4H-SiC (P63mc), Si on C's site next to Si on C's site, 4H polytype, charge +1, Cs symmetry, local vibrational mode: the 2nd highest of 3, in a phonon gap; r²SCAN (remark: its lab check passed, but had no case like this); harmonic vibrational frequency shift on substituting ³⁰Si for the defect's ²⁸Si -8.5 1/cm
CuAu-I ordered InGaAs2 (P-4m2), Si on In's site, In and Ga in alternate (001) planes (the real alloy is mostly random), charge +1, D2d symmetry, local vibrational mode: the 2nd highest of 2, 2-fold degenerate; r²SCAN; harmonic vibrational frequency shift on substituting ³⁰Si for the defect's ²⁸Si -9.7 1/cm
cubic Sc<sub>2</sub>O<sub>3</sub>, (Vac<sub>Sc</sub> + N<sub>O</sub>) complex, charge +4, C1 symmetry, local vibrational mode: the 4th highest of 5 found about its light atoms; r²SCAN (remark: its lab check passed, but had no case like this); harmonic wavenumber shift Δν for ¹⁵N-for-¹⁴N substitution at the defect's nitrogen atom -14.5 1/cm
m-ZrO<sub>2</sub>, (Sc<sub>Zr</sub> + N<sub>O</sub>) complex, charge +4, at a 3-fold site of O, C1 symmetry, local vibrational mode: the 2nd highest of 2; r²SCAN (remark: its lab check passed, but had no case like this; the structure may be metastable in r2SCAN); harmonic wavenumber shift Δν for ¹⁵N-for-¹⁴N substitution at the defect's nitrogen atom -18.4 1/cm; change in harmonic vibrational frequency on ¹⁸O labelling of one ¹⁶O lying 1.40 Å from the N of the defect -8.0 1/cm
wurtzite GaN (P6<sub>3</sub>mc, No. 186), (Sc<sub>Ga</sub> + S<sub>N</sub>) complex, charge +1, C3v symmetry, local vibrational mode: the highest of 2, 2-fold degenerate, in a phonon gap; r²SCAN (remark: its lab check passed, but had no case like this); vibrational isotope shift Δν in the harmonic approximation with the defect's S changed from ³²S to ³⁴S -8.8 1/cm
zinc-blende ZnS, S<sub>Zn</sub> center, charge +1, Cs but nearly C2v symmetry, local vibrational mode: the 2nd highest of 3, an asymmetric S-S-S stretch; r²SCAN (remark: may lie within the host's longitudinal optical band); vibrational isotope shift Δν in the harmonic approximation with the defect's S changed from ³²S to ³⁴S -2.9 1/cm
zinc-blende ZnSe (F-43m), vacancy of Se next to interstitial H, charge -1, C2v symmetry, local vibrational mode: the highest of 3, an asymmetric Zn-H-Zn stretch; r²SCAN (remark: the cell may be too small; rough, as the stretch pulls hard on its neighbours); H→D isotope shift of the defect's harmonic vibrational frequency -406.4 1/cm; harmonic frequency ratio r = ω(H)/ω(D) for deuterium substitution of the defect's hydrogen 1.410
α-Ge, (Si<sub>Ge</sub> + Si<sub>Ge</sub>) complex, at the measured lattice, charge 0, D3d symmetry, local vibrational mode: the 2nd highest of 3, shared by the defect's Si and Si, 2-fold degenerate; r²SCAN; harmonic frequency shift Δω of the defect with a ³⁰Si–³⁰Si pair relative to ²⁸Si–²⁸Si -10.8 1/cm
tungstenite (WS<sub>2</sub>) (P6<sub>3</sub>/mmc, No. 194), (H<sub>i</sub> + Mo<sub>W</sub>) complex, 2H polytype, at the measured lattice, charge -1, Cs symmetry, local vibrational mode: the 3rd highest of 4, a bend or wag of H across its bond to S; r²SCAN; H→D isotope shift of the defect's harmonic vibrational frequency -202.9 1/cm; harmonic frequency ratio r = ω(H)/ω(D) for deuterium substitution of the defect's hydrogen 1.388; harmonic isotope shift for ³²S → ³⁴S at an S atom 1.45 Å from the defect's H -0.5 1/cm
wurtzite AlN (P63mc), Y on Al's site next to interstitial H, charge -1, Cs symmetry, local vibrational mode: the highest of 3, mainly a stretch of Y-H; r²SCAN; H→D isotope shift of the defect's harmonic vibrational frequency -506.2 1/cm; harmonic frequency ratio r = ω(H)/ω(D) for deuterium substitution of the defect's hydrogen 1.400
zinc-blende GaAs (F-43m), C on As's site next to a vacancy of As, charge +2, Cs symmetry, local vibrational mode: the 2nd highest of 3; r²SCAN; change in harmonic wavenumber when the defect's carbon-12 atom is replaced by carbon-13 -21.1 1/cm